{"formula": "W4Nb3Mo", "sg": "Cm", "xc": "HSE06 hybrid DFT", "formation energy from the elements [eV atom⁻¹]": -0.07}
{"formula": "WRh3", "sg": "Pm-3m", "xc": "HSE06 hybrid DFT", "remark": "doubtful: it includes the strain energy of another functional's geometry", "formation energy from the elements [eV atom⁻¹]": -0.30}
{"formula": "Rb2LiIrBr6", "sg": "P-3m1", "xc": "TM", "formation energy from the elements [eV atom⁻¹]": -1.35}
{"formula": "Ti2Sn3C5", "sg": "R3m", "xc": "DFT-LDA", "remark": "doubtful: it includes the strain energy of another functional's geometry", "formation energy from the elements [eV atom⁻¹]": 0.43}
{"formula": "FrScTe2", "sg": "P63/mmc", "xc": "DFT (PBEsol)", "formation energy from the elements [eV atom⁻¹]": -1.20}
{"formula": "Pb3Sn2Se4Te", "sg": "R3m", "xc": "HSE06 hybrid DFT", "formation energy from the elements [eV atom⁻¹]": -0.48}
{"formula": "Ca2TeF2", "sg": "I4/mmm", "xc": "DFT-LDA", "remark": "doubtful: it includes the strain energy of another functional's geometry", "formation energy from the elements [eV atom⁻¹]": -3.16}
{"formula": "Sc2CuGa3", "sg": "P3m1", "xc": "HSE06 hybrid DFT", "formation energy from the elements [eV atom⁻¹]": -0.63}
{"formula": "WCo2", "sg": "Immm", "xc": "AM05", "remark": "doubtful: it includes the strain energy of another functional's geometry", "formation energy from the elements [eV atom⁻¹]": 0.02}
{"formula": "cassiterite (tin dioxide)", "xc": "HSE06 hybrid DFT", "formation energy from the elements [eV atom⁻¹]": -1.68, "measured": "formation enthalpy -581 kJ/mol (tetragonal, 293 K)"}
{"formula": "SnPb2S2I2", "sg": "C2/m", "xc": "DFT (PBEsol)", "formation energy from the elements [eV atom⁻¹]": -0.62}
{"formula": "MgHg4STe4", "sg": "I-4m2", "xc": "HSE06 hybrid DFT", "formation energy from the elements [eV atom⁻¹]": -0.41}
{"formula": "VCr3W2", "sg": "Amm2", "xc": "WC", "remark": "doubtful: it includes the strain energy of another functional's geometry", "formation energy from the elements [eV atom⁻¹]": 0.00}
{"formula": "BaPdGeSi2", "sg": "I4mm", "xc": "OFR2", "formation energy from the elements [eV atom⁻¹]": -0.54}
{"formula": "CsNa2As", "sg": "Fm-3m", "xc": "DFT (PBEsol)", "formation energy from the elements [eV atom⁻¹]": -0.28}
{"formula": "CdPbTe2", "sg": "R3m", "xc": "BEEF-vdW", "formation energy from the elements [eV atom⁻¹]": -0.34}
{"formula": "AuAg", "sg": "P4/nmm", "xc": "r2SCAN meta-GGA", "formation energy from the elements [eV atom⁻¹]": -0.04, "measured": "Ag0.5Au0.5 (alloy, Fm-3m): formation enthalpy -0.95 kcal/mol (solid solution)"}
{"formula": "Cd2PbSTe2", "sg": "P3m1", "xc": "DFT (PBEsol)", "formation energy from the elements [eV atom⁻¹]": -0.32}
{"formula": "InB2AsSb2", "sg": "P3m1", "xc": "DFT (PBEsol)", "formation energy from the elements [eV atom⁻¹]": 0.28}
{"formula": "Sb2N4SeS3", "sg": "Cm", "xc": "HSE06+D3(BJ)", "formation energy from the elements [eV atom⁻¹]": -0.09}
{"formula": "HfRuFe4", "sg": "F-43m", "xc": "WC", "remark": "doubtful: it includes the strain energy of another functional's geometry", "formation energy from the elements [eV atom⁻¹]": -0.14}
{"formula": "Rb4Au2HCl", "sg": "P2/m", "xc": "DFT (PBEsol)", "formation energy from the elements [eV atom⁻¹]": -0.55}
{"formula": "SnGe2Si2", "sg": "R3m", "xc": "HSE06 hybrid DFT", "formation energy from the elements [eV atom⁻¹]": 0.10}
{"formula": "BeCuAgGeS4", "sg": "I-4", "xc": "SG4", "formation energy from the elements [eV atom⁻¹]": -0.40}